Q: What does scalar-relativistic r²SCAN give for an isolated neutral Mn–Pd atom pair (lowest electronic state found, head-on collision, by centre-of-mass energy) (remark: not checked against measurements)?
A: The distance of closest approach (at 1 eV) is 1.743 Å, the distance of closest approach (at 3 eV) is 1.661 Å, the distance of closest approach (at 10 eV) is 1.495 Å, the distance of closest approach (at 30 eV) is 1.283 Å, the distance of closest approach (at 100 eV) is 1.030 Å and the distance of closest approach (at 300 eV) is 0.810 Å.

Task: estimate the scalar-relativistic r²SCAN result for an isolated neutral K–Ge atom pair (lowest electronic state found, head-on collision, by centre-of-mass energy) (remark: not checked against measurements).
Answer: distance of closest approach (at 1000 eV) 0.523 Å and distance of closest approach (at 3000 eV) 0.3513 Å

Task: estimate the scalar-relativistic MP2 result for an isolated pair of neutral V and Ir atoms (lowest electronic state found, head-on collision, by centre-of-mass energy) (remark: not checked against measurements).
Answer: distance of closest approach (at 300 eV) 0.845 Å, distance of closest approach (at 1000 eV) 0.635 Å and distance of closest approach (at 3000 eV) 0.4564 Å

Q: What does scalar-relativistic MP2 give for an isolated pair of neutral Fe and Hf atoms (lowest electronic state found, head-on collision, by centre-of-mass energy) (remark: not checked against measurements)?
A: The distance of closest approach (at 300 eV) is 0.833 Å.

Q: What does scalar-relativistic MP2 give for an isolated pair of neutral Nb and Sb atoms (lowest electronic state found, head-on collision, by centre-of-mass energy) (remark: not checked against measurements)?
A: The distance of closest approach (at 1 eV) is 1.992 Å, the distance of closest approach (at 3 eV) is 1.914 Å, the distance of closest approach (at 10 eV) is 1.747 Å, the distance of closest approach (at 30 eV) is 1.517 Å, the distance of closest approach (at 100 eV) is 1.221 Å and the distance of closest approach (at 300 eV) is 0.951 Å.

Task: estimate the scalar-relativistic r²SCAN result for an isolated neutral Ar–Xe atom pair (lowest electronic state found, head-on collision, by centre-of-mass energy) (remark: this method missed its lab check on noble gases' repulsion below 80 eV).
Answer: distance of closest approach (at 1 eV) 2.714 Å, distance of closest approach (at 3 eV) 2.368 Å, distance of closest approach (at 10 eV) 1.959 Å, distance of closest approach (at 30 eV) 1.566 Å, distance of closest approach (at 100 eV) 1.185 Å and distance of closest approach (at 300 eV) 0.873 Å

Task: estimate the scalar-relativistic Hartree-Fock result for an isolated pair of neutral Ti and Re atoms (lowest electronic state found, head-on collision, by centre-of-mass energy) (remark: not checked against measurements; lacks spin-orbit coupling, which matters here).
Answer: distance of closest approach (at 10 eV) 1.580 Å, distance of closest approach (at 30 eV) 1.307 Å and distance of closest approach (at 100 eV) 1.059 Å

Task: estimate the scalar-relativistic PBE0 result for an isolated neutral Sn–Os atom pair (lowest electronic state found, head-on collision, by centre-of-mass energy) (remark: not checked against measurements).
Answer: distance of closest approach (at 300 eV) 0.995 Å, distance of closest approach (at 1000 eV) 0.748 Å and distance of closest approach (at 3000 eV) 0.551 Å

Task: estimate the scalar-relativistic MP2 result for an isolated neutral H–N atom pair (lowest electronic state found, head-on collision, by centre-of-mass energy) (remark: not checked against measurements).
Answer: distance of closest approach (at 1000 eV) 0.0700 Å

Task: estimate the scalar-relativistic LDA result for an isolated pair of neutral Ca and Rh atoms (lowest electronic state found, head-on collision, by centre-of-mass energy) (remark: not checked against measurements).
Answer: distance of closest approach (at 1 eV) 1.565 Å, distance of closest approach (at 3 eV) 1.516 Å, distance of closest approach (at 10 eV) 1.402 Å, distance of closest approach (at 30 eV) 1.237 Å, distance of closest approach (at 100 eV) 1.009 Å and distance of closest approach (at 300 eV) 0.800 Å

Task: estimate the scalar-relativistic MP2 result for a single gas-phase pair of neutral Br atoms (lowest electronic state found, head-on collision, by centre-of-mass energy) (remark: not checked against measurements).
Answer: distance of closest approach (at 1 eV) 1.828 Å, distance of closest approach (at 3 eV) 1.746 Å, distance of closest approach (at 10 eV) 1.587 Å, distance of closest approach (at 30 eV) 1.378 Å, distance of closest approach (at 100 eV) 1.103 Å and distance of closest approach (at 300 eV) 0.844 Å

Q: What does scalar-relativistic Hartree-Fock give for an isolated neutral Ne–Zr atom pair (lowest electronic state found, head-on collision, by centre-of-mass energy) (remark: not checked against measurements)?
A: The distance of closest approach (at 1 eV) is 2.109 Å, the distance of closest approach (at 3 eV) is 1.804 Å, the distance of closest approach (at 10 eV) is 1.490 Å, the distance of closest approach (at 30 eV) is 1.211 Å, the distance of closest approach (at 100 eV) is 0.906 Å and the distance of closest approach (at 300 eV) is 0.682 Å.

Q: What does scalar-relativistic Hartree-Fock give for an isolated neutral H–Al atom pair (lowest electronic state found, head-on collision, by centre-of-mass energy) (remark: not checked against measurements)?
A: The distance of closest approach (at 1 eV) is 1.122 Å, the distance of closest approach (at 3 eV) is 1.032 Å, the distance of closest approach (at 10 eV) is 0.856 Å, the distance of closest approach (at 30 eV) is 0.631 Å, the distance of closest approach (at 100 eV) is 0.3652 Å and the distance of closest approach (at 300 eV) is 0.2122 Å.

Task: estimate the scalar-relativistic LDA result for an isolated neutral Fe–Xe atom pair (lowest electronic state found, head-on collision, by centre-of-mass energy) (remark: not checked against measurements).
Answer: distance of closest approach (at 1000 eV) 0.621 Å and distance of closest approach (at 3000 eV) 0.4467 Å

Q: What does scalar-relativistic ωB97M-V give for an isolated neutral Sc–Sb atom pair (lowest electronic state found, head-on collision, by centre-of-mass energy) (remark: not checked against measurements)?
A: The distance of closest approach (at 1 eV) is 2.039 Å, the distance of closest approach (at 3 eV) is 1.925 Å, the distance of closest approach (at 10 eV) is 1.710 Å, the distance of closest approach (at 30 eV) is 1.443 Å, the distance of closest approach (at 100 eV) is 1.137 Å and the distance of closest approach (at 300 eV) is 0.856 Å.

Task: estimate the scalar-relativistic ωB97M-V result for an isolated pair of neutral Se and Nb atoms (lowest electronic state found, head-on collision, by centre-of-mass energy) (remark: not checked against measurements).
Answer: distance of closest approach (at 1 eV) 1.775 Å, distance of closest approach (at 3 eV) 1.718 Å, distance of closest approach (at 10 eV) 1.588 Å, distance of closest approach (at 30 eV) 1.393 Å, distance of closest approach (at 100 eV) 1.124 Å and distance of closest approach (at 300 eV) 0.867 Å

Task: estimate the scalar-relativistic ωB97M-V result for an isolated neutral As–Sb atom pair (lowest electronic state found, head-on collision, by centre-of-mass energy) (remark: not checked against measurements).
Answer: distance of closest approach (at 1000 eV) 0.661 Å and distance of closest approach (at 3000 eV) 0.4683 Å

Q: What does scalar-relativistic Hartree-Fock give for an isolated pair of neutral N and Zn atoms (lowest electronic state found, head-on collision, by centre-of-mass energy) (remark: not checked against measurements)?
A: The distance of closest approach (at 1 eV) is 1.793 Å, the distance of closest approach (at 3 eV) is 1.545 Å, the distance of closest approach (at 10 eV) is 1.279 Å, the distance of closest approach (at 30 eV) is 1.021 Å, the distance of closest approach (at 100 eV) is 0.753 Å and the distance of closest approach (at 300 eV) is 0.552 Å.

Q: What does scalar-relativistic Hartree-Fock give for an isolated neutral Pd–La atom pair (lowest electronic state found, head-on collision, by centre-of-mass energy) (remark: not checked against measurements)?
A: The distance of closest approach (at 1000 eV) is 0.725 Å and the distance of closest approach (at 3000 eV) is 0.525 Å.

Task: estimate the scalar-relativistic Hartree-Fock result for an isolated neutral Mg–Pt atom pair (lowest electronic state found, head-on collision, by centre-of-mass energy) (remark: not checked against measurements; lacks spin-orbit coupling, which matters here).
Answer: distance of closest approach (at 1 eV) 1.974 Å, distance of closest approach (at 3 eV) 1.794 Å, distance of closest approach (at 10 eV) 1.552 Å, distance of closest approach (at 30 eV) 1.299 Å and distance of closest approach (at 100 eV) 1.025 Å

Q: What does scalar-relativistic Hartree-Fock give for an isolated neutral Ti–Cd atom pair (lowest electronic state found, head-on collision, by centre-of-mass energy) (remark: not checked against measurements)?
A: The distance of closest approach (at 3 eV) is 2.181 Å, the distance of closest approach (at 10 eV) is 1.762 Å, the distance of closest approach (at 30 eV) is 1.423 Å, the distance of closest approach (at 100 eV) is 1.089 Å, the distance of closest approach (at 300 eV) is 0.830 Å and the distance of closest approach (at 1000 eV) is 0.603 Å.

Task: estimate the scalar-relativistic CCSD(T) result for an isolated neutral He–Ni atom pair (lowest electronic state found, head-on collision, by centre-of-mass energy) (remark: not checked against measurements).
Answer: distance of closest approach (at 1 eV) 1.499 Å, distance of closest approach (at 10 eV) 0.946 Å, distance of closest approach (at 30 eV) 0.746 Å, distance of closest approach (at 100 eV) 0.527 Å, distance of closest approach (at 300 eV) 0.3612 Å and distance of closest approach (at 1000 eV) 0.2213 Å

Q: What does scalar-relativistic PBE0 give for an isolated pair of neutral Cu and Ta atoms (lowest electronic state found, head-on collision, by centre-of-mass energy) (remark: not checked against measurements; lacks spin-orbit coupling, which matters here)?
A: The distance of closest approach (at 1 eV) is 1.861 Å, the distance of closest approach (at 3 eV) is 1.746 Å, the distance of closest approach (at 10 eV) is 1.544 Å, the distance of closest approach (at 30 eV) is 1.319 Å and the distance of closest approach (at 100 eV) is 1.072 Å.

Q: What does scalar-relativistic ωB97M-V give for an isolated neutral Br–Cd atom pair (lowest electronic state found, head-on collision, by centre-of-mass energy) (remark: not checked against measurements)?
A: The distance of closest approach (at 1000 eV) is 0.662 Å and the distance of closest approach (at 3000 eV) is 0.4695 Å.